1. ScGa₂Al₃N₆ in No. 1: r²SCAN volume per atom 11 A^3/atom
2. ordered In₀.₅Ga₀.₅As in No. 156, Sn at the In position (site 1 of 2), 1 in 8: r²SCAN cell length a 4.168 Å, c-axis length 13.72 Å, average of the 4 shortest interatomic distances from the doping site 2.640 Å, ΔV_atom/V_atom 0.783 %
3. CuO(1 0 1) surface in No. 131, 10.1 Å film: r²SCAN density of states N(E) averaged over approximately EF ± 0.2 eV 0.573 states/eV per atom
4. ordered Hf₀.₇₅Zr₀.₂₅S₃, sheet: vdW-DF2 (remark: doubtful: it includes the strain energy of another functional's geometry) enthalpy of formation -1.3 eV/atom